Relaxed structures from a DFT study of the reaction O-SiH2Me* + H2O → O-SiHMe(OH)* + H2 (co-reactant's ligand exchange; following O-H* + SiH3Me → O-SiH2Me* + H2; the grafted Si is bonded to one O of the surface) on amorphous SiO2 with 4.1 OH per nm²

They can include metastable forms, forms that only their symmetry keeps from distorting, and reference structures, such as a clean host or a free molecule. Many lattices were held, and may come from another functional. Learned potentials proposed many of the starting structures, and made any amorphous part.

A slab (1 C, 18 H, 61 O and 30 Si atoms), relaxed in r2SCAN+rVV10 with the first 34 atoms held:
110
Lattice="12.0481 0 0 -0.1842 12.0409 0 0 0 27.5" pbc="T T F"
H 6.495 8.504 6
H 1.397 2.37 6.221
H 5.891 4.253 6.189
H 11.44 11.547 6.235
O 0.269 11.591 6.618
O 0.771 2.226 6.933
O 8.161 3.645 7.092
H 10.633 4.226 7.212
Si 6.606 3.958 7.436
Si 6.571 8.685 7.449
Si 0.771 0.764 7.654
O 7.192 10.182 7.743
H 2.94 4.14 7.884
Si 9.444 3.98 8.027
O 5.941 2.668 8.148
O 7.549 7.546 8.092
O 5.076 8.57 8.086
O 2.237 0.405 8.21
O 6.488 5.182 8.481
O 9.145 0.083 8.704
O 11.695 0.874 8.784
O 9.067 5.368 8.81
O 3.884 10.753 8.875
O 9.703 2.679 8.951
Si 7.654 6.183 8.968
Si 7.948 10.878 9
Si 3.326 0.06 9.347
Si 10.2 1.178 9.301
Si 4.285 9.267 9.312
O 8.806 9.659 9.647
O 2.968 8.441 9.835
O 6.863 11.426 10.101
O 5.329 9.28 10.562
O 2.308 11.819 10.685
Si 3.026 4.301 9.327
O 3.045 5.898 9.438
O 4.472 1.163 9.661
Si 5.37 2.512 9.67
O 4.386 3.743 9.994
O 1.811 3.62 10.164
O 7.324 6.42 10.536
Si 2.869 7.013 10.562
O 6.536 2.625 10.803
O 10.354 1.094 10.903
Si 9.198 9.476 11.216
O 1.426 6.745 11.26
O 10.683 10.011 11.497
O 11.732 3.274 11.552
O 4.147 7.024 11.573
Si 1.297 3.309 11.667
O 9.011 7.961 11.71
Si 7.109 11.491 11.707
O 9.046 3.18 11.782
Si 10.452 2.358 11.921
Si 4.97 8.399 11.911
O 7.969 0.863 12.03
Si 7.61 2.435 12.009
Si 7.666 7.082 11.966
Si 2.018 0.281 12.143
O 8.18 10.361 12.107
O 1.96 1.921 12.227
O 0.339 11.796 12.38
O 6.418 8 12.49
O 1.689 4.555 12.682
Si 1.181 6.124 12.741
O 5.866 11.327 12.729
O 3.973 9.25 12.849
Si 11.43 10.582 12.81
O 7.95 6.045 13.164
O 11.716 6.16 13.325
O 0.241 9.323 13.348
O 2.783 11.622 13.257
O 10.733 1.822 13.41
O 7.115 2.764 13.512
O 1.976 7.179 13.698
O 10.38 11.226 13.892
Si 3.379 10.274 13.954
Si 1.176 8.453 14.357
Si 5.955 11.285 14.384
Si 10.288 0.7 14.486
H 8.021 10.425 14.519
H 1.709 3.783 14.647
Si 8.256 6.447 14.727
O 9.709 7.2 14.741
O 8.731 0.95 14.792
Si 11.196 6.598 14.833
Si 7.371 1.866 14.872
O 2.283 9.503 14.878
O 7.134 10.27 14.868
O 4.575 10.676 14.941
O 6.214 0.74 14.951
H 7.034 8.309 15.152
H 1.582 0.593 15.444
O 7.114 7.367 15.371
O 0.152 7.763 15.408
O 1.35 3.905 15.537
O 8.401 5.089 15.612
O 11.136 0.885 15.834
H 11.91 4.695 15.786
O 11.132 5.301 15.797
H 9.325 4.916 15.878
H 1.688 3.184 16.079
H 7.573 3.709 16.068
O 7.292 2.775 16.177
Si 0.546 0.551 16.514
H 0.001 10.162 16.686
C 0.33 10.954 17.364
H 0.844 1.653 17.464
H 1.324 10.686 17.733
H 11.69 10.971 18.213

A slab (1 C, 18 H, 61 O and 30 Si atoms), relaxed in r2SCAN+rVV10 with the first 34 atoms held:
110
Lattice="12.0481 0 0 -0.1842 12.0409 0 0 0 27.5" pbc="T T F"
H 6.495 8.504 6
H 1.397 2.37 6.221
H 5.891 4.253 6.189
H 11.44 11.547 6.236
O 0.269 11.59 6.618
O 0.771 2.226 6.933
O 8.161 3.645 7.092
H 10.634 4.226 7.212
Si 6.606 3.958 7.436
Si 6.571 8.685 7.449
Si 0.771 0.764 7.654
O 7.192 10.182 7.744
H 2.94 4.14 7.884
Si 9.444 3.98 8.027
O 5.941 2.668 8.148
O 7.549 7.546 8.092
O 5.076 8.57 8.086
O 2.237 0.405 8.21
O 6.488 5.182 8.481
O 9.145 0.083 8.704
O 11.695 0.874 8.784
O 9.067 5.368 8.81
O 3.884 10.753 8.875
O 9.703 2.679 8.951
Si 7.654 6.183 8.968
Si 7.948 10.878 9
Si 3.326 0.06 9.346
Si 10.2 1.178 9.301
Si 4.285 9.267 9.312
O 8.806 9.659 9.647
O 2.968 8.441 9.835
O 6.863 11.426 10.101
O 5.329 9.28 10.562
O 2.308 11.819 10.685
Si 3.029 4.302 9.326
O 3.051 5.899 9.438
O 4.473 1.162 9.661
Si 5.371 2.511 9.671
O 4.386 3.741 9.995
O 1.81 3.628 10.164
O 7.32 6.42 10.535
Si 2.869 7.014 10.562
O 6.532 2.621 10.81
O 10.355 1.094 10.902
Si 9.197 9.473 11.215
O 1.421 6.746 11.251
O 11.728 3.279 11.547
O 10.683 10.001 11.494
O 4.139 7.028 11.581
Si 1.292 3.31 11.664
O 9.007 7.957 11.709
Si 7.11 11.49 11.707
O 9.045 3.182 11.773
Si 10.45 2.36 11.918
Si 4.967 8.403 11.913
O 7.972 0.86 12.033
Si 7.613 2.433 12.012
Si 7.661 7.081 11.965
Si 2.01 0.282 12.141
O 8.177 10.356 12.105
O 1.956 1.923 12.219
O 0.331 11.797 12.37
O 6.412 7.997 12.492
O 1.682 4.561 12.681
Si 1.169 6.131 12.731
O 5.866 11.328 12.729
O 3.97 9.26 12.847
Si 11.424 10.583 12.807
O 7.946 6.043 13.163
O 11.705 6.167 13.315
O 0.242 9.327 13.347
O 2.763 11.628 13.271
O 10.729 1.829 13.407
O 7.132 2.761 13.52
O 1.968 7.178 13.695
O 10.366 11.227 13.874
Si 3.375 10.28 13.956
Si 1.171 8.458 14.356
Si 5.958 11.285 14.384
Si 10.314 0.699 14.487
H 8.026 10.433 14.549
H 1.678 3.907 14.573
Si 8.252 6.446 14.725
O 9.703 7.202 14.739
O 8.755 0.949 14.811
Si 11.191 6.602 14.826
Si 7.393 1.86 14.879
O 2.287 9.495 14.88
O 7.131 10.264 14.868
O 4.574 10.685 14.939
O 6.231 0.738 14.954
H 7.027 8.305 15.148
O 7.107 7.363 15.369
O 0.152 7.759 15.406
O 1.305 3.792 15.461
O 8.402 5.092 15.613
O 11.22 0.856 15.78
H 11.906 4.689 15.764
O 11.132 5.299 15.786
H 9.327 4.919 15.875
H 2.226 1.095 16.061
H 7.588 3.707 16.068
H 2.038 3.91 16.074
O 7.309 2.774 16.181
H 1.655 11.498 16.613
C 1.78 0.517 16.875
Si 0.024 1.027 17.169
H 11.98 2.44 17.607
H 2.387 0.669 17.772
H 11.436 0.171 18.199

A slab (1 C, 16 H, 60 O and 30 Si atoms), relaxed in r2SCAN+rVV10 with the first 34 atoms held:
107
Lattice="12.0481 0 0 -0.1842 12.0409 0 0 0 27.5" pbc="T T F"
H 6.495 8.504 6
H 1.397 2.37 6.221
H 5.891 4.253 6.189
H 11.44 11.547 6.236
O 0.269 11.59 6.618
O 0.771 2.226 6.933
O 8.161 3.645 7.092
H 10.634 4.226 7.212
Si 6.606 3.958 7.436
Si 6.571 8.685 7.449
Si 0.771 0.764 7.654
O 7.192 10.182 7.744
H 2.94 4.14 7.884
Si 9.444 3.98 8.027
O 5.941 2.668 8.148
O 7.549 7.546 8.092
O 5.076 8.57 8.086
O 2.237 0.405 8.21
O 6.488 5.182 8.481
O 9.145 0.083 8.704
O 11.695 0.874 8.784
O 9.067 5.368 8.81
O 3.884 10.753 8.875
O 9.703 2.679 8.951
Si 7.654 6.183 8.968
Si 7.948 10.878 9
Si 3.326 0.06 9.346
Si 10.2 1.178 9.301
Si 4.285 9.267 9.312
O 8.806 9.659 9.647
O 2.968 8.441 9.835
O 6.863 11.426 10.101
O 5.329 9.28 10.562
O 2.308 11.819 10.685
Si 3.016 4.296 9.329
O 3.004 5.892 9.46
O 4.47 1.167 9.663
Si 5.365 2.519 9.67
O 4.387 3.754 9.988
O 1.814 3.584 10.156
O 7.34 6.405 10.546
Si 2.847 7.02 10.574
O 6.529 2.635 10.809
O 10.362 1.093 10.901
Si 9.195 9.478 11.218
O 1.404 6.785 11.282
O 10.685 9.998 11.492
O 11.741 3.278 11.555
O 4.131 7.028 11.579
O 9.056 3.195 11.745
Si 1.309 3.309 11.673
O 9.009 7.964 11.722
Si 7.111 11.5 11.706
Si 10.458 2.368 11.903
Si 4.963 8.398 11.91
O 7.981 0.872 12.01
Si 7.627 2.444 11.99
Si 7.665 7.084 11.972
Si 2.014 0.28 12.141
O 8.175 10.365 12.104
O 1.958 1.914 12.23
O 0.336 11.789 12.37
O 6.412 7.999 12.476
O 1.703 4.569 12.65
Si 1.174 6.116 12.749
O 5.864 11.372 12.733
Si 11.445 10.561 12.8
O 3.985 9.256 12.862
O 7.939 6.085 13.215
O 0.258 9.304 13.335
O 2.767 11.613 13.26
O 10.707 1.829 13.399
O 11.71 6.127 13.35
O 7.185 2.773 13.513
O 1.969 7.158 13.723
O 10.402 11.202 13.886
Si 3.37 10.273 13.961
Si 1.169 8.439 14.369
Si 5.93 11.355 14.387
Si 10.312 0.675 14.457
O 8.738 0.842 14.762
Si 8.168 6.588 14.758
H 8.033 10.725 14.751
Si 7.443 1.856 14.856
Si 11.221 6.529 14.877
O 9.713 7.072 14.854
O 2.284 9.488 14.886
O 7.14 10.386 14.894
O 4.565 10.716 14.939
O 6.211 0.81 14.96
H 7.183 8.665 15.063
O 7.165 7.716 15.289
O 0.135 7.754 15.413
H 1.659 0.659 15.544
H 0.745 2.861 15.749
O 11.182 0.89 15.789
H 11.942 4.569 15.762
O 7.876 5.336 15.772
O 11.266 5.247 15.858
H 7.736 3.721 15.986
Si 0.613 1.455 16.233
O 7.543 2.773 16.153
H 7.413 5.644 16.559
C 0.768 1.365 18.068
H 0.666 0.331 18.408
H 1.745 1.734 18.393
H -0.005 1.965 18.555

A slab (1 C, 16 H, 61 O and 30 Si atoms), relaxed in r2SCAN+rVV10 with the first 34 atoms held:
108
Lattice="12.0481 0 0 -0.1842 12.0409 0 0 0 27.5" pbc="T T F"
H 6.495 8.504 6
H 1.397 2.37 6.221
H 5.891 4.253 6.189
H 11.44 11.547 6.235
O 0.269 11.591 6.618
O 0.771 2.226 6.933
O 8.161 3.645 7.092
H 10.633 4.226 7.212
Si 6.606 3.958 7.436
Si 6.571 8.685 7.449
Si 0.771 0.764 7.654
O 7.192 10.182 7.743
H 2.94 4.14 7.884
Si 9.444 3.98 8.027
O 5.941 2.668 8.148
O 7.549 7.546 8.092
O 5.076 8.57 8.086
O 2.237 0.405 8.21
O 6.488 5.182 8.481
O 9.145 0.083 8.704
O 11.695 0.874 8.784
O 9.067 5.368 8.81
O 3.884 10.753 8.875
O 9.703 2.679 8.951
Si 7.654 6.183 8.968
Si 7.948 10.878 9
Si 3.326 0.06 9.347
Si 10.2 1.178 9.301
Si 4.285 9.267 9.312
O 8.806 9.659 9.647
O 2.968 8.441 9.835
O 6.863 11.426 10.101
O 5.329 9.28 10.562
O 2.308 11.819 10.685
Si 3.03 4.301 9.328
O 3.03 5.898 9.449
O 4.468 1.166 9.662
Si 5.372 2.513 9.672
O 4.395 3.751 9.991
O 1.824 3.606 10.165
O 7.321 6.417 10.536
Si 2.861 7.017 10.571
O 6.529 2.613 10.817
O 10.354 1.092 10.9
Si 9.197 9.472 11.216
O 1.421 6.751 11.276
O 11.73 3.282 11.527
O 10.681 10.003 11.501
O 4.14 7.029 11.58
Si 1.295 3.314 11.666
O 9.01 7.955 11.705
Si 7.112 11.492 11.707
O 9.042 3.187 11.753
Si 10.45 2.371 11.897
Si 4.97 8.401 11.913
O 7.98 0.859 12.04
Si 7.618 2.432 12.014
Si 7.664 7.08 11.966
Si 2.009 0.279 12.14
O 8.176 10.355 12.105
O 1.942 1.919 12.239
O 0.333 11.791 12.379
O 6.417 8.001 12.487
O 1.675 4.552 12.686
O 5.866 11.336 12.728
Si 1.174 6.12 12.756
Si 11.425 10.576 12.815
O 3.977 9.259 12.851
O 7.947 6.049 13.169
O 11.71 6.149 13.348
O 2.769 11.627 13.267
O 10.728 1.84 13.385
O 0.24 9.322 13.355
O 7.161 2.761 13.528
O 1.968 7.177 13.713
O 10.37 11.231 13.884
Si 3.38 10.277 13.958
Si 1.172 8.457 14.37
Si 5.966 11.29 14.382
Si 10.336 0.712 14.473
H 8.033 10.429 14.54
Si 8.245 6.471 14.73
O 9.7 7.223 14.738
H 1.23 3.204 14.799
Si 11.184 6.611 14.845
O 8.794 0.968 14.853
Si 7.418 1.869 14.893
O 2.287 9.504 14.882
O 7.137 10.264 14.859
O 4.577 10.699 14.937
O 6.263 0.738 14.957
H 7.034 8.344 15.142
O 7.102 7.4 15.358
O 0.146 7.768 15.42
H 2.421 0.713 15.507
O 0.649 3.215 15.568
O 8.382 5.124 15.63
O 11.317 0.888 15.732
H 11.736 4.582 15.743
O 11.097 5.329 15.829
H 9.306 4.975 15.915
H 7.576 3.725 16.077
O 7.319 2.785 16.191
Si 0.429 1.807 16.431
C 2.008 0.865 16.509
H 1.68 11.92 16.96
H 2.759 1.402 17.095
H 11.953 2.27 17.727

A slab (1 C, 16 H, 61 O and 30 Si atoms), relaxed in r2SCAN+rVV10 with the first 34 atoms held:
108
Lattice="12.0481 0 0 -0.1842 12.0409 0 0 0 27.5" pbc="T T F"
H 6.495 8.504 6
H 1.397 2.37 6.221
H 5.891 4.253 6.189
H 11.44 11.547 6.235
O 0.269 11.591 6.618
O 0.771 2.226 6.933
O 8.161 3.645 7.092
H 10.633 4.226 7.212
Si 6.606 3.958 7.436
Si 6.571 8.685 7.449
Si 0.771 0.764 7.654
O 7.192 10.182 7.743
H 2.94 4.14 7.884
Si 9.444 3.98 8.027
O 5.941 2.668 8.148
O 7.549 7.546 8.092
O 5.076 8.57 8.086
O 2.237 0.405 8.21
O 6.488 5.182 8.481
O 9.145 0.083 8.704
O 11.695 0.874 8.784
O 9.067 5.368 8.81
O 3.884 10.753 8.875
O 9.703 2.679 8.951
Si 7.654 6.183 8.968
Si 7.948 10.878 9
Si 3.326 0.06 9.347
Si 10.2 1.178 9.301
Si 4.285 9.267 9.312
O 8.806 9.659 9.647
O 2.968 8.441 9.835
O 6.863 11.426 10.101
O 5.329 9.28 10.562
O 2.308 11.819 10.685
Si 3.012 4.297 9.33
O 2.997 5.892 9.47
O 4.472 1.166 9.664
Si 5.364 2.52 9.668
O 4.386 3.755 9.987
O 1.81 3.575 10.148
O 7.341 6.413 10.545
Si 2.839 7.023 10.583
O 6.532 2.641 10.807
O 10.358 1.09 10.9
Si 9.197 9.479 11.215
O 1.401 6.792 11.297
O 10.693 9.992 11.464
O 11.747 3.266 11.562
O 4.128 7.034 11.584
Si 1.315 3.309 11.671
O 9.009 7.969 11.732
Si 7.113 11.501 11.705
O 9.067 3.191 11.754
Si 10.468 2.356 11.913
Si 4.96 8.403 11.912
O 7.982 0.874 12.009
Si 7.635 2.446 11.981
Si 7.664 7.09 11.973
Si 2.013 0.286 12.138
O 8.179 10.369 12.103
O 1.97 1.917 12.225
O 0.329 11.801 12.346
O 6.409 8.001 12.481
O 1.716 4.57 12.636
O 5.866 11.384 12.737
Si 1.171 6.108 12.763
Si 11.466 10.55 12.766
O 3.989 9.268 12.865
O 7.94 6.08 13.204
O 0.301 9.305 13.279
O 2.752 11.619 13.269
O 10.713 1.806 13.407
O 11.709 6.116 13.362
O 7.191 2.768 13.511
O 1.966 7.151 13.741
O 10.415 11.166 13.857
Si 3.359 10.277 13.964
Si 10.345 0.627 14.446
Si 1.161 8.441 14.359
Si 5.925 11.36 14.389
O 8.761 0.808 14.755
Si 7.483 1.832 14.827
Si 8.15 6.529 14.765
H 8.024 10.754 14.777
Si 11.298 6.452 14.935
O 2.279 9.487 14.886
O 7.136 10.392 14.894
O 4.556 10.734 14.938
O 6.232 0.817 14.972
O 9.724 6.774 14.982
H 7.256 8.687 15.027
O 7.252 7.744 15.281
O 0.086 7.798 15.383
O 7.614 5.313 15.741
O 11.217 0.77 15.783
H 7.603 3.754 15.936
O 11.731 5.265 15.915
O 7.697 2.779 16.11
H 11.13 4.536 16.181
H 1.293 2.971 16.296
H 6.996 5.669 16.389
H 9.398 2.965 16.679
O 10.362 3.112 16.769
Si 11.333 1.81 17.055
C 1.011 2.418 17.198
H 1.704 1.582 17.323
H 1.126 3.092 18.05
H 10.851 1.075 18.244

A slab (1 C, 16 H, 61 O and 30 Si atoms), relaxed in r2SCAN+rVV10 with the first 34 atoms held:
108
Lattice="12.0481 0 0 -0.1842 12.0409 0 0 0 27.5" pbc="T T F"
H 6.495 8.504 6
H 1.397 2.37 6.221
H 5.891 4.253 6.189
H 11.44 11.547 6.236
O 0.269 11.59 6.618
O 0.771 2.226 6.933
O 8.161 3.645 7.092
H 10.634 4.226 7.212
Si 6.606 3.958 7.436
Si 6.571 8.685 7.449
Si 0.771 0.764 7.654
O 7.192 10.182 7.744
H 2.94 4.14 7.884
Si 9.444 3.98 8.027
O 5.941 2.668 8.148
O 7.549 7.546 8.092
O 5.076 8.57 8.086
O 2.237 0.405 8.21
O 6.488 5.182 8.481
O 9.145 0.083 8.704
O 11.695 0.874 8.784
O 9.067 5.368 8.81
O 3.884 10.753 8.875
O 9.703 2.679 8.951
Si 7.654 6.183 8.968
Si 7.948 10.878 9
Si 3.326 0.06 9.346
Si 10.2 1.178 9.301
Si 4.285 9.267 9.312
O 8.806 9.659 9.647
O 2.968 8.441 9.835
O 6.863 11.426 10.101
O 5.329 9.28 10.562
O 2.308 11.819 10.685
Si 3.011 4.296 9.33
O 2.997 5.891 9.471
O 4.473 1.166 9.664
Si 5.363 2.52 9.669
O 4.384 3.754 9.989
O 1.809 3.575 10.149
O 7.341 6.416 10.544
Si 2.84 7.023 10.583
O 6.531 2.642 10.808
O 10.357 1.088 10.901
Si 9.196 9.48 11.215
O 1.401 6.793 11.296
O 10.693 9.991 11.46
O 11.746 3.264 11.567
O 4.127 7.035 11.587
O 9.067 3.191 11.749
Si 1.315 3.309 11.673
O 9.009 7.971 11.734
Si 7.111 11.5 11.707
Si 10.466 2.354 11.912
Si 4.959 8.404 11.913
O 7.979 0.874 12.011
Si 7.635 2.447 11.981
Si 7.663 7.091 11.973
Si 2.009 0.287 12.136
O 8.179 10.369 12.102
O 1.972 1.918 12.229
O 0.323 11.807 12.335
O 6.407 8 12.483
O 1.716 4.57 12.637
O 5.864 11.383 12.738
Si 1.169 6.108 12.759
Si 11.466 10.552 12.759
O 3.989 9.269 12.868
O 7.944 6.08 13.2
O 11.703 6.117 13.349
O 0.311 9.313 13.271
O 2.739 11.615 13.271
O 10.701 1.807 13.408
O 7.203 2.774 13.513
O 1.96 7.147 13.743
O 10.418 11.163 13.853
Si 3.353 10.276 13.966
Si 10.344 0.622 14.445
Si 1.156 8.441 14.355
Si 5.918 11.37 14.391
O 8.759 0.798 14.759
Si 7.49 1.836 14.827
Si 8.147 6.514 14.766
Si 11.307 6.433 14.93
O 2.277 9.481 14.89
O 7.13 10.407 14.905
O 4.547 10.745 14.939
H 8.007 10.81 14.852
O 6.232 0.828 14.97
O 9.725 6.695 15.011
H 7.29 8.696 15.008
O 7.285 7.758 15.274
O 0.068 7.8 15.369
O 7.554 5.312 15.725
O 11.216 0.76 15.78
H 7.604 3.754 15.945
O 11.788 5.248 15.89
O 7.723 2.78 16.109
H 1.326 2.938 16.213
H 11.188 4.529 16.182
H 6.905 5.672 16.34
H 9.44 2.966 16.692
O 10.403 3.111 16.784
Si 11.376 1.805 17.043
C 1.063 2.401 17.129
H 1.753 1.562 17.248
H 1.207 3.086 17.968
H 10.932 1.075 18.25

A slab (1 C, 16 H, 61 O and 30 Si atoms), relaxed in r2SCAN+rVV10 with the first 34 atoms held:
108
Lattice="12.0481 0 0 -0.1842 12.0409 0 0 0 27.5" pbc="T T F"
H 6.495 8.504 6
H 1.397 2.37 6.221
H 5.891 4.253 6.189
H 11.44 11.547 6.236
O 0.269 11.59 6.618
O 0.771 2.226 6.933
O 8.161 3.645 7.092
H 10.634 4.226 7.212
Si 6.606 3.958 7.436
Si 6.571 8.685 7.449
Si 0.771 0.764 7.654
O 7.192 10.182 7.744
H 2.94 4.14 7.884
Si 9.444 3.98 8.027
O 5.941 2.668 8.148
O 7.549 7.546 8.092
O 5.076 8.57 8.086
O 2.237 0.405 8.21
O 6.488 5.182 8.481
O 9.145 0.083 8.704
O 11.695 0.874 8.784
O 9.067 5.368 8.81
O 3.884 10.753 8.875
O 9.703 2.679 8.951
Si 7.654 6.183 8.968
Si 7.948 10.878 9
Si 3.326 0.06 9.346
Si 10.2 1.178 9.301
Si 4.285 9.267 9.312
O 8.806 9.659 9.647
O 2.968 8.441 9.835
O 6.863 11.426 10.101
O 5.329 9.28 10.562
O 2.308 11.819 10.685
Si 3.01 4.296 9.33
O 2.992 5.89 9.473
O 4.472 1.167 9.664
Si 5.363 2.521 9.669
O 4.385 3.756 9.988
O 1.81 3.57 10.146
O 7.341 6.415 10.544
Si 2.837 7.024 10.584
O 6.531 2.641 10.808
O 10.357 1.089 10.9
Si 9.197 9.481 11.215
O 1.399 6.796 11.3
O 10.692 9.993 11.465
O 11.746 3.267 11.561
O 4.126 7.034 11.585
O 9.066 3.192 11.749
Si 1.316 3.308 11.671
O 9.008 7.972 11.735
Si 7.111 11.502 11.705
Si 10.467 2.357 11.91
Si 4.959 8.403 11.913
O 7.98 0.875 12.013
Si 7.635 2.448 11.981
Si 7.664 7.091 11.973
Si 2.012 0.286 12.138
O 8.179 10.371 12.103
O 1.97 1.917 12.226
O 0.327 11.802 12.343
O 6.408 8 12.482
O 1.719 4.57 12.631
O 5.863 11.385 12.735
Si 1.172 6.107 12.763
Si 11.466 10.552 12.766
O 3.99 9.268 12.868
O 7.945 6.081 13.202
O 0.302 9.309 13.282
O 2.747 11.616 13.271
O 10.707 1.81 13.404
O 11.71 6.111 13.363
O 7.202 2.774 13.513
O 1.964 7.149 13.744
O 10.415 11.169 13.857
Si 3.357 10.276 13.967
Si 10.351 0.632 14.445
Si 1.158 8.439 14.36
Si 5.923 11.365 14.387
O 8.768 0.812 14.764
Si 7.49 1.837 14.828
Si 8.152 6.518 14.766
H 8.024 10.756 14.755
Si 11.309 6.433 14.942
O 2.279 9.483 14.889
O 7.137 10.398 14.889
O 4.555 10.739 14.939
O 6.238 0.822 14.97
O 9.729 6.719 15.004
H 7.272 8.688 15.011
O 7.277 7.751 15.28
O 0.078 7.796 15.381
O 7.577 5.31 15.731
O 11.231 0.777 15.776
H 7.602 3.755 15.944
O 11.77 5.252 15.914
O 7.71 2.781 16.113
H 11.18 4.522 16.195
H 6.925 5.667 16.345
H 9.413 2.971 16.694
O 10.377 3.102 16.808
Si 11.309 1.771 17.086
H 0.64 2.277 17.197
H 9.701 0.518 18.455
C 10.749 0.814 18.56
H 11.159 11.943 18.676
H 10.844 1.404 19.475
